DFT results

4H-SiC, pair made of a Ti-for-Si substitution and a Cl-for-C substitution (TiSi–ClC), 4H polytype, charge -1, spin 1, on the quasi-cubic site of C and the quasi-cubic site of Si, about Cs symmetry, nucleus: Cl with 2 Si at 2.22 Å and 1 Ti at 2.37 Å, part of the defect, 2.37 Å from the atom with the most spin by HSE06 (remark: the isotropic part lacks core polarization; in a test radical the isotropic part was over 25% off the all-electron value) => ³⁵Cl principal hyperfine coupling constant of smallest magnitude -2.36 MHz, ³⁵Cl principal hyperfine coupling constant of intermediate magnitude -3.50 MHz, ³⁵Cl principal hyperfine coupling constant of largest magnitude -4.33 MHz